Formula & Symmetry & Case & Functional & Remark & Result & experiment \\
\hline
monoclinic C$_2$Ge$_3$Si$_3$Sn$_2$ & Cm & - & PET-OMat-S (machine-learned potential) & - & frequency of the lowest Γ-point optical mode (negative values denote imaginary frequencies) 64.31 cm^-1 & - \\
L12 Fe3Ni & Pm-3m & (111) surface, 4.1 Å film & GGA-PBEsol & - & calculated electronic band gap 0.00 eV & - \\
orthorhombic Ge$_3$LiSr$_2$ & Pnnm & (010) facet, film 11.7 angstroms in thickness & GGA-PBE & - & N(E) within ~0.2 eV of E$_F$ 0.182 states/eV per atom & - \\
monoclinic Bi$_4$GeSnTe$_8$ & Cm & free-standing 2D crystal, 1L nanosheet & HSE06@PBE & - & calculated minimum direct band gap 0.785 eV & - \\
W & - & (001) film, about 14 Å thick, with Nb for the outermost W & DFT-LDA & - & work function φ 4.18 eV & - \\
tetragonal AlCoCuW & P4mm & (110) facet, film 3.9 angstroms in thickness & r²SCAN+rVV10 & - & work function φ 4.48 eV & - \\
B1 tantalum carbide & - & (001) facet, film 17.9 angstroms in thickness & GGA-PBE & - & calculated electronic band gap 0.00 eV & - \\
trigonal GaInPSb & P3m1 & (11-20) facet, film 8.4 angstroms in thickness & r²SCAN & - & calculated minimum direct band gap 1.288 eV & - \\
CuPt-ordered Ga$_{0.5}$Al$_{0.5}$As & - & - & MACE-MPA-0 (machine-learned potential) & - & formation enthalpy -0.42 eV atom⁻¹ & - \\
rhombohedral ferric oxide & R-3c & (0001) facet, film 8.9 angstroms in thickness & GGA-PBE & - & work function φ 3.85 eV & work function 5.4 eV (α, single crystal, (0001) face, polished and annealed) \\
tetragonal ordered Hf$_{0.5}$Zr$_{0.5}$N & P4/mmm & (110) facet, film 4.6 angstroms in thickness & GGA-PBEsol & doubtful: it includes the strain energy of another functional's geometry & surface energy per unit area 1.76 J/m² & - \\
rhombohedral ordered ZnS$_{0.5}$Se$_{0.5}$ & R3m & - & GGA-PBEsol & - & calculated minimum direct band gap 1.416 eV & - \\
trigonal Ge$_2$Si & P3m1 & $\mathrm{Ga_{Si}}$ (site 3 of 4), Ga doping level: 25% & GGA-PBE & - & calculated HOMO-LUMO gap 0.000 eV & - \\
rhombohedral ordered SrS$_{0.25}$Se$_{0.75}$ & R-3m & (10-10) facet, film 6.3 angstroms in thickness & RPBE & doubtful: it includes the strain energy of another functional's geometry & surface energy per unit area 0.85 J/m² & - \\
LiMg6MnO8 & P4/mmm & - & GGA-PBEsol & - & unit-cell parameter a 4.194 angstrom; c 8.404 angstrom & - \\
IrO2 & P42/mnm & Sb substituting for Ir, 1 in 8 & GGA-PBE & - & N(E) within ~0.4 eV of E$_F$ 0.446 states/eV per atom & - \\